DFT results

formula	system	functional	remark	result
4H polytype of SiC (P6₃mc) with boron substituted for 2.78% of its silicon atoms (1.3×10²¹ dopants per cm³)	neutral dopant in a periodic supercell, hexagonal site with 4 C neighbors, undoped r2SCAN lattice parameters, 3m site symmetry, without SOC	LAK on r2SCAN geometries	not checked against measurements; another form is close in energy, and other methods may prefer it	dopant scattering potential for holes (rms matrix element times cell volume, between states 0.79 Å⁻¹ apart and 0.27 eV from the band edge) 58 eV Å³
Mo-site-doped 2H-MoSe₂ (P63/mmc) with an atomic ratio Nb/(Mo + Nb) of 3.12% (5.0×10²⁰ cm⁻³)	bulk layered structure, periodically repeated neutral impurities, r2SCAN+rVV10 lattice of the pure host, spin-orbit coupling not included	r2SCAN on r2SCAN+rVV10 geometries	not checked against measurements	dopant scattering potential for holes (rms matrix element times cell volume, between states 0.95 Å⁻¹ apart and 0.30 eV from the band edge) 34 eV Å³
In-doped Ge (Fd-3m, 3.4×10²⁰ cm⁻³, 0.781 at.% substitutional In)	periodically doped with neutral impurities, r2SCAN cell parameters from before doping, excluding SOC, CB edge read at the L point	TASK on r2SCAN geometries	not checked against measurements	dopant scattering potential for holes (rms matrix element times cell volume, between states 0.48 Å⁻¹ apart and 0.28 eV from the band edge) 82 eV Å³
Be-doped InP (F-43m, 6.1×10²⁰ cm⁻³, 3.12% of In sites substituted)	neutral dopant repeated periodically, cell clamped at the dopant-free r2SCAN+rVV10 lattice, SO coupling ignored	LAK on r2SCAN geometries	not checked against measurements	dopant scattering potential for holes (rms matrix element times cell volume, between states 0.53 Å⁻¹ apart and 0.23 eV from the band edge) 34 eV Å³
Ga-doped Ge (Fd-3m, 8.1×10²⁰ cm⁻³, 1.85 at.% substitutional Ga)	periodically doped with neutral impurities, r2SCAN cell parameters from before doping, excluding SOC, CB edge read at the L point	TASK on r2SCAN geometries	not checked against measurements	dopant scattering potential for holes (rms matrix element times cell volume, between states 0.64 Å⁻¹ apart and 0.47 eV from the band edge) 22 eV Å³
P-4m2 Si₃Ge with 1.9×10²⁰ In atoms/cm³ occupying 1.56% of the Ge positions	ordered alloy, neutral dopants in a periodic supercell, undoped r2SCAN lattice parameters, without SOC	TASK on r2SCAN geometries	not checked against measurements	dopant scattering potential for holes (rms matrix element times cell volume, between states 0.40 Å⁻¹ apart and 0.08 eV from the band edge) 340 eV Å³
P-4m2 Si₃Ge doped with 1.5×10²¹ cm⁻³ Al (4.17% of the Si sites)	ordered alloy, periodic array of neutral dopants, site beside 2 Si and 2 Ge, at the undoped r2SCAN lattice, site symmetry mm2, no spin-orbit coupling	TASK on r2SCAN geometries	not checked against measurements; another form is close in energy, and other methods may prefer it	dopant scattering potential for holes (rms matrix element times cell volume, between states 0.81 Å⁻¹ apart and 0.34 eV from the band edge) 110 eV Å³
Al-doped 3C-SiC (F-43m, 4.5×10²⁰ cm⁻³, 0.926% of Si sites substituted)	periodically doped with neutral impurities, r2SCAN cell parameters from before doping, excluding SOC	LAK on r2SCAN geometries	not checked against measurements	dopant scattering potential for holes (rms matrix element times cell volume, between states 0.48 Å⁻¹ apart and 0.05 eV from the band edge) 54 eV Å³
Al-doped 3C-SiC (F-43m, 7.6×10²⁰ cm⁻³, 1.56% of C sites substituted)	periodically doped with neutral impurities, r2SCAN cell parameters from before doping, excluding SOC	DFT (r2SCAN)	not checked against measurements	dopant scattering potential for holes (rms matrix element times cell volume, between states 0.62 Å⁻¹ apart and 0.14 eV from the band edge) 24 eV Å³
Zn-doped InAs (F-43m, 5.6×10²⁰ cm⁻³, 3.12% of In sites substituted)	neutral dopant repeated periodically, cell clamped at the dopant-free r2SCAN+rVV10 lattice, SO coupling ignored	HSE06 on r2SCAN geometries	not checked against measurements	dopant scattering potential for holes (rms matrix element times cell volume, between states 0.52 Å⁻¹ apart and 0.24 eV from the band edge) 27 eV Å³
Ge-doped GaAs (F-43m, 8.1×10²⁰ cm⁻³, 3.7% of As sites substituted)	periodically doped with neutral impurities, r2SCAN cell parameters from before doping, excluding SOC	TASK on r2SCAN geometries	not checked against measurements	dopant scattering potential for holes (rms matrix element times cell volume, between states 0.64 Å⁻¹ apart and 0.34 eV from the band edge) 57 eV Å³
3C-SiC (F-43m) with B on 0.926% of the Si sites (4.5×10²⁰ cm⁻³)	periodic array of neutral dopants, at the undoped r2SCAN lattice, no spin-orbit coupling	LAK on r2SCAN geometries	not checked against measurements	dopant scattering potential for holes (rms matrix element times cell volume, between states 0.48 Å⁻¹ apart and 0.05 eV from the band edge) 57 eV Å³
P-4m2 Si₃Ge doped with 1.5×10²¹ cm⁻³ In (4.17% of the Si sites)	ordered alloy, periodic array of neutral dopants, site beside 2 Si and 2 Ge, at the undoped r2SCAN lattice, site symmetry mm2, no spin-orbit coupling	HSE06 on r2SCAN geometries	not checked against measurements; another form is close in energy, and other methods may prefer it	dopant scattering potential for holes (rms matrix element times cell volume, between states 0.81 Å⁻¹ apart and 0.34 eV from the band edge) 160 eV Å³
4H-SiC (P63mc) with Ga on 2.78% of the Si sites (1.3×10²¹ cm⁻³)	periodic array of neutral dopants, site beside 4 C (hexagonal), at the undoped r2SCAN lattice, site symmetry 3m, no spin-orbit coupling	DFT (r2SCAN)	not checked against measurements; another form is close in energy, and other methods may prefer it	dopant scattering potential for holes (rms matrix element times cell volume, between states 0.79 Å⁻¹ apart and 0.27 eV from the band edge) 91 eV Å³
zinc-blende SiC (3C, F-43m) with 3.7% B substitution on the Si sublattice (1.8×10²¹ dopants/cm³)	periodically doped with neutral impurities, r2SCAN cell parameters from before doping, excluding SOC	LAK on r2SCAN geometries	not checked against measurements	dopant scattering potential for holes (rms matrix element times cell volume, between states 0.83 Å⁻¹ apart and 0.26 eV from the band edge) 15 eV Å³
Ge-doped GaAs (F-43m, 3.4×10²⁰ cm⁻³, 1.56% of As sites substituted)	periodically doped with neutral impurities, r2SCAN cell parameters from before doping, excluding SOC	DFT (r2SCAN)	not checked against measurements	dopant scattering potential for holes (rms matrix element times cell volume, between states 0.48 Å⁻¹ apart and 0.20 eV from the band edge) 67 eV Å³
Ga-doped 3C-SiC (F-43m, 7.6×10²⁰ cm⁻³, 1.56% of C sites substituted)	periodically doped with neutral impurities, r2SCAN cell parameters from before doping, excluding SOC	DFT (r2SCAN)	not checked against measurements	dopant scattering potential for holes (rms matrix element times cell volume, between states 0.62 Å⁻¹ apart and 0.14 eV from the band edge) 25 eV Å³
P-4m2 Si₃Ge with 7.5×10²⁰ Al atoms/cm³ occupying 6.25% of the Ge positions	ordered alloy, neutral dopants in a periodic supercell, undoped r2SCAN lattice parameters, without SOC	LAK on r2SCAN geometries	not checked against measurements	dopant scattering potential for holes (rms matrix element times cell volume, between states 0.57 Å⁻¹ apart and 0.32 eV from the band edge) 83 eV Å³
crystalline InP (F-43m) containing 6.25 Mg_In impurities per hundred In sites (1.2×10²¹ cm⁻³)	neutral dopant repeated periodically, cell clamped at the dopant-free r2SCAN+rVV10 lattice, SO coupling ignored	TASK on r2SCAN geometries	not checked against measurements	dopant scattering potential for holes (rms matrix element times cell volume, between states 0.76 Å⁻¹ apart and 0.25 eV from the band edge) 24 eV Å³
Al-doped Si (Fd-3m, 7.7×10²⁰ cm⁻³, 1.56 at.% substitutional Al)	periodically doped with neutral impurities, r2SCAN cell parameters from before doping, excluding SOC	HSE06 on r2SCAN geometries	not checked against measurements	dopant scattering potential for holes (rms matrix element times cell volume, between states 0.58 Å⁻¹ apart and 0.29 eV from the band edge) 81 eV Å³
crystalline InAs (F-43m) containing 6.25 C_As impurities per hundred As sites (1.1×10²¹ cm⁻³)	neutral dopant repeated periodically, cell clamped at the dopant-free r2SCAN+rVV10 lattice, SO coupling ignored	DFT (r2SCAN)	not checked against measurements; the doped cell's gap is inverted	dopant scattering potential for holes (rms matrix element times cell volume, between states 0.73 Å⁻¹ apart and 0.26 eV from the band edge) 23 eV Å³
Mo-site-doped 2H-MoS₂ (P63/mmc) with an atomic ratio V/(Mo + V) of 2% (3.7×10²⁰ cm⁻³)	bulk layered structure, periodically repeated neutral impurities, r2SCAN+rVV10 lattice of the pure host, spin-orbit coupling not included	LAK on r2SCAN+rVV10 geometries	not checked against measurements	dopant scattering potential for holes (rms matrix element times cell volume, between states 0.46 Å⁻¹ apart and 0.31 eV from the band edge) 120 eV Å³
P-4m2 Si₃Ge with 7.5×10²⁰ Al atoms/cm³ occupying 2.08% of the Si positions	ordered alloy, periodic array of neutral dopants, site beside 2 Si and 2 Ge, at the undoped r2SCAN lattice, site symmetry mm2, no spin-orbit coupling	HSE06 on r2SCAN geometries	not checked against measurements; another form is close in energy, and other methods may prefer it	dopant scattering potential for holes (rms matrix element times cell volume, between states 0.57 Å⁻¹ apart and 0.32 eV from the band edge) 86 eV Å³
crystalline GaAs (F-43m) containing 6.25 Mg_Ga impurities per hundred Ga sites (1.4×10²¹ cm⁻³)	periodically doped with neutral impurities, r2SCAN cell parameters from before doping, excluding SOC	DFT (r2SCAN)	not checked against measurements	dopant scattering potential for holes (rms matrix element times cell volume, between states 0.78 Å⁻¹ apart and 0.29 eV from the band edge) 50 eV Å³
Mg-doped GaAs (F-43m, 8.1×10²⁰ cm⁻³, 3.7% of Ga sites substituted)	periodically doped with neutral impurities, r2SCAN cell parameters from before doping, excluding SOC	LAK on r2SCAN geometries	not checked against measurements	dopant scattering potential for holes (rms matrix element times cell volume, between states 0.64 Å⁻¹ apart and 0.34 eV from the band edge) 28 eV Å³
Tl-doped SiGe (F-43m, 7.3×10²⁰ cm⁻³, 3.12% of Ge sites substituted)	ordered alloy, neutral dopants in a periodic supercell, undoped r2SCAN lattice parameters, without SOC	HSE06 on r2SCAN geometries	not checked against measurements	dopant scattering potential for holes (rms matrix element times cell volume, between states 0.57 Å⁻¹ apart and 0.34 eV from the band edge) 130 eV Å³
heavily indium-doped germanium (Fd-3m, 3.12% of sites substituted, 1.4×10²¹ cm⁻³)	periodically doped with neutral impurities, r2SCAN cell parameters from before doping, excluding SOC, CB edge read at the L point	DFT (r2SCAN)	not checked against measurements	dopant scattering potential for holes (rms matrix element times cell volume, between states 0.78 Å⁻¹ apart and 0.40 eV from the band edge) 120 eV Å³
C-doped InAs (F-43m, 2.8×10²⁰ cm⁻³, 1.56% of As sites substituted)	neutral dopant repeated periodically, cell clamped at the dopant-free r2SCAN+rVV10 lattice, SO coupling ignored	TASK on r2SCAN geometries	not checked against measurements	dopant scattering potential for holes (rms matrix element times cell volume, between states 0.45 Å⁻¹ apart and 0.17 eV from the band edge) 13 eV Å³
P-4m2 Si₃Ge with 7.5×10²⁰ Ga atoms/cm³ occupying 2.08% of the Si positions	ordered alloy, periodic array of neutral dopants, site beside 2 Si and 2 Ge, at the undoped r2SCAN lattice, site symmetry mm2, no spin-orbit coupling	HSE06 on r2SCAN geometries	not checked against measurements; another form is close in energy, and other methods may prefer it	dopant scattering potential for holes (rms matrix element times cell volume, between states 0.57 Å⁻¹ apart and 0.32 eV from the band edge) 87 eV Å³
Tl-doped Ge (Fd-3m, 6.8×10²⁰ cm⁻³, 1.56 at.% substitutional Tl)	periodically doped with neutral impurities, r2SCAN cell parameters from before doping, excluding SOC, CB edge read at the L point	DFT (r2SCAN)	not checked against measurements	dopant scattering potential for holes (rms matrix element times cell volume, between states 0.55 Å⁻¹ apart and 0.38 eV from the band edge) 120 eV Å³
hexagonal GaN (P63mc) with Be substituting for 6.25% of the Ga atoms (2.7×10²¹ cm⁻³)	periodically doped with neutral impurities, r2SCAN cell parameters from before doping, excluding SOC	LAK on r2SCAN geometries	not checked against measurements	dopant scattering potential for holes (rms matrix element times cell volume, between states 0.61 Å⁻¹ apart and 0.17 eV from the band edge) 20 eV Å³
crystalline SiGe (F-43m) containing 6.25 In_Ge impurities per hundred Ge sites (1.5×10²¹ cm⁻³)	ordered alloy, neutral dopants in a periodic supercell, undoped r2SCAN lattice parameters, without SOC	DFT (r2SCAN)	not checked against measurements	dopant scattering potential for holes (rms matrix element times cell volume, between states 0.80 Å⁻¹ apart and 0.36 eV from the band edge) 130 eV Å³